Computed values

- Sc3MnAl3Si2 [P31m], neutral Sc vacancy, 27-atom cell: HISS (remark: not the ground state) density of states N(E) averaged over approximately E_F ± 0.4 eV 0.317 states/eV per atom, electron spin polarization in an energy window around E_F -10.50 %, highest spin moment of any atom 3.902 μB
- Mn3Fe2Si3 [P6_3/mcm], substitutional Bi on the Si site, 8.33% Bi: r2SCAN meta-GGA density of states N(E) averaged over approximately E_F ± 0.4 eV 0.486 states/eV per atom, electron spin polarization in an energy window around E_F -34.69 %, net spin magnetization integrated over the cell 52.98 μB, highest spin moment of any atom 3.492 μB
- Hf2Zn3Al3 [Pmmm], substitutional Ga on the Zn site (next to 4 Al, 4 Hf and 4 Zn), 1 in 12: mTASK density of states N(E) averaged over approximately E_F ± 0.4 eV 0.243 states/eV per atom
- Pd5GaP [P4/mmm]: HSE06 hybrid DFT density of states N(E) averaged over approximately E_F ± 0.4 eV 0.119 states/eV per atom
- NdIrInAl3Ga [Fmmm]: r2SCAN meta-GGA (remark: not the ground state) density of states N(E) averaged over approximately E_F ± 0.4 eV 0.437 states/eV per atom, electron spin polarization in an energy window around E_F 40.19 %, highest spin moment of any atom 2.819 μB
- Ba5Sr2Ca5 [C2/m], substitutional Sc on the Sr site, 1 in 6: AM05 density of states N(E) averaged over approximately E_F ± 0.4 eV 1.301 states/eV per atom
- dhcp FeH [P6_3/mmc], substitutional Co on the Fe site (site 1 of 2), 6.25% Co: TM density of states N(E) averaged over approximately E_F ± 0.4 eV 0.496 states/eV per atom, electron spin polarization in an energy window around E_F -49.58 %, net spin magnetization integrated over the cell 35.3 μB, highest spin moment of any atom 2.443 μB
- Ti2TaMoS8 [Imm2]: r²SCAN+D3(BJ)-ATM density of states N(E) averaged over approximately E_F ± 0.4 eV 0.362 states/eV per atom
- Hf7TaC6N2 [Cm], neutral Ta-on-Hf antisite defect (site 6 of 7), 48-atom cell: DFT (PBEsol) density of states N(E) averaged over approximately E_F ± 0.4 eV 0.223 states/eV per atom
- Rh3NiGa2 [P4/mmm], substitutional Ge on the Ga site, 1 in 8: DFT-LDA density of states N(E) averaged over approximately E_F ± 0.4 eV 0.967 states/eV per atom, electron spin polarization in an energy window around E_F -32.21 %, net spin magnetization integrated over the cell 4.271 μB, highest spin moment of any atom 0.647 μB
- Nb5B2As [Fmmm], neutral B interstitial, 32-atom cell: r²SCAN+SOC density of states N(E) averaged over approximately E_F ± 0.4 eV 0.325 states/eV per atom
- Sr3Mg2Au4Ga2 [P-3m1], neutral Sr monovacancy (next to 6 Au and 6 Ga), 44-atom cell: optB88-vdW density of states N(E) averaged over approximately E_F ± 0.4 eV 0.515 states/eV per atom
- Sc2Pt4Zn3 [C2/m]: DFT-LDA density of states N(E) averaged over approximately E_F ± 0.4 eV 0.338 states/eV per atom
- TiRhP [P31m], neutral Ti-on-Rh antisite defect, 27-atom cell: HSEsol density of states N(E) averaged over approximately E_F ± 0.4 eV 0.442 states/eV per atom
- CaZn3Al [I4mm], substitutional In on the Zn site (4-fold site), 1 in 15: DFT (PBEsol) density of states N(E) averaged over approximately E_F ± 0.4 eV 0.404 states/eV per atom
- Sc2Ni12P7 [P-6], neutral P-on-Sc antisite defect (15-fold site), 42-atom cell: r²SCAN+rVV10 density of states N(E) averaged over approximately E_F ± 0.4 eV 0.489 states/eV per atom
- Ta4AlSi [I422]: r2SCAN meta-GGA density of states N(E) averaged over approximately E_F ± 0.4 eV 0.563 states/eV per atom
- NiAuZn6 [P4/mmm], neutral O interstitial, 32-atom cell: SOGGA density of states N(E) averaged over approximately E_F ± 0.4 eV 0.293 states/eV per atom
- CoPdNi14 [Amm2]: DFT (PBEsol) density of states N(E) averaged over approximately E_F ± 0.4 eV 1.490 states/eV per atom, electron spin polarization in an energy window around E_F -68.07 %, highest spin moment of any atom 1.796 μB
- Pt12Pd3Ga [P4/mmm], neutral Pd-on-Pt antisite defect (site 3 of 5), 32-atom cell: r²SCAN+SOC density of states N(E) averaged over approximately E_F ± 0.4 eV 1.141 states/eV per atom
- AlB2-type NbB2 [P6/mmm], Ru substituting for Nb, 25% Ru: GAM (remark: doubtful) density of states N(E) averaged over approximately E_F ± 0.4 eV 0.424 states/eV per atom
- Sr2Pd4AuGa3 [P-4m2]: optB88-vdW density of states N(E) averaged over approximately E_F ± 0.4 eV 0.460 states/eV per atom
- PuZn2 [Fd-3m], substitutional W on the Pu site, 1 in 8: r²SCAN+SOC density of states N(E) averaged over approximately E_F ± 0.4 eV 1.052 states/eV per atom, net spin magnetization integrated over the cell 37.29 μB, highest spin moment of any atom 5.152 μB, highest atom-resolved orbital moment m_L in absolute value 1.473 μB
- Zr2N2Te [P-3m1], neutral N monovacancy, 30-atom cell: HSE06 hybrid DFT density of states N(E) averaged over approximately E_F ± 0.4 eV 0.151 states/eV per atom
- Ca3Mg3In8 [C2/m], neutral Mg monovacancy (next to 4 In and 4 Mg), 28-atom cell: HISS density of states N(E) averaged over approximately E_F ± 0.4 eV 0.292 states/eV per atom
- TaW3S5Se3 [P1], Sb substituting for Se (site 3 of 3), 1 in 6: GAM density of states N(E) averaged over approximately E_F ± 0.4 eV 0.412 states/eV per atom
- W5Mo3 [P4/mmm]: r2SCAN meta-GGA density of states N(E) averaged over approximately E_F ± 0.4 eV 0.497 states/eV per atom
- In4N2PAs [P3m1], neutral N-on-P antisite defect, 32-atom cell: HSE06 hybrid DFT density of states N(E) averaged over approximately E_F ± 0.4 eV 0.073 states/eV per atom
- TaRu2Fe [Fm-3m], neutral Fe-on-Ta antisite defect, 32-atom cell: r2SCAN meta-GGA (remark: doubtful: two programs disagree under PBEsol) density of states N(E) averaged over approximately E_F ± 0.4 eV 0.436 states/eV per atom
- La8Ge5Sn [I-4], substitutional Si on the Ge site (site 1 of 2), 1 in 10: vdW-DF2 density of states N(E) averaged over approximately E_F ± 0.4 eV 0.588 states/eV per atom
- Co4Ni2Cu [P3m1], substitutional Ag on the Ni site (site 3 of 4), 25% Ag: HSE06 hybrid DFT (remark: doubtful: the cell isn't fully relaxed) density of states N(E) averaged over approximately E_F ± 0.4 eV 0.266 states/eV per atom, electron spin polarization in an energy window around E_F -14.73 %, net spin magnetization integrated over the cell 19.42 μB, highest spin moment of any atom 2.235 μB
- L12 TiIr3 [Pm-3m]: BEEF-vdW density of states N(E) averaged over approximately E_F ± 0.4 eV 0.747 states/eV per atom